* reaction CoCp(CO)2* → Co(cyclo[CCHCHCHCH])(CO)2* + H* on Co/Si-terminated CoSi(100) precovered with 2.6 N(CH3)2 per nm², surface cell area 1.56 nm²: optB88-vdW//rev-vdW-DF2 (remark: the same calculation in rev-vdW-DF2 missed its lab check on clean surfaces' barriers; an adsorbed state may be short-lived) activation energy from the adsorbed reactant 0.33 eV
* antipolar orthorhombic (Pbca) Hf<sub>0.5</sub>Zr<sub>0.5</sub>O<sub>2</sub> doped with 12.5 cat.% Ti, +2% biaxial strain relative to the polar phase's (001) plane, lowest-energy orientation for this phase, one Hf<sub>14</sub>Zr<sub>14</sub>Ti<sub>4</sub>O<sub>64</sub> SQS cell: r2SCAN+rVV10 (remark: not checked against measurements) calculated band gap E<sub>g</sub> (counting any defect levels) 3.3 eV
* one Se atom on free-standing graphene with a divacancy whose 4 rim atoms each carry one H: rev-vdW-DF2 on r2SCAN+rVV10 geometries (remark: barely checked against measurements; a lower state that displaces an atom of the sheet isn't counted) E<sub>ads</sub> at the preferred site (vs. isolated atom, > 0 if bound) 1.35 eV
* OH/H<sub>2</sub>O-terminated GaN(0001) (3:1, one ligand on every top Ga) after HF adsorption at 5.7 nm⁻², reaction HF(g) → HF(surface, split or whole), 1.05 nm² surface cell: r2SCAN+rVV10 (remark: not checked against measurements; a rebuilt layer, which a real surface needn't reach; the polar slab has an unscreened field; the starting surface has a lower form) coverage-averaged reaction energy, 0 → this coverage -1.33 eV, mean differential reaction energy over the coverage step from 3.8 per nm² to this coverage -0.92 eV